{"compound": "rutile TiO2 with 1 Ti replaced by Sc and 1 by Sb in a supercell of 16 formula units", "system": "lowest-energy configuration found, zero stress, Fmm2, ideal rutile axes a ≤ b", "method": "PBEsol on r2SCAN+rVV10 geometries", "remark": "not checked against measurements; its symmetry isn't settled", "mean Born effective charge of Ti along a [e]": 6.14, "mean Born effective charge of Ti along b [e]": 6.14, "mean Born effective charge of Ti along c [e]": 7.40, "mean Born effective charge of Sb along a [e]": 5.57, "mean Born effective charge of Sb along b [e]": 5.57, "mean Born effective charge of Sb along c [e]": 5.94}
{"compound": "Sr5Ti4O13:K,Ta (RP structure, 1 K_Sr and 1 Ta_Ti per 2 f.u.)", "system": "most stable configuration found, zero-stress relaxation, SG C2, axes a ≤ b as in the ideal Ruddlesden-Popper cell", "method": "PBEsol on r2SCAN+rVV10 geometries", "remark": "not checked against measurements", "mean Born effective charge of Ti along a [e]": 6.97, "mean Born effective charge of Ti along b [e]": 6.96, "mean Born effective charge of Ti along c [e]": 5.77, "mean Born effective charge of Ta along a [e]": 7.88, "mean Born effective charge of Ta along b [e]": 7.91, "mean Born effective charge of Ta along c [e]": 6.77}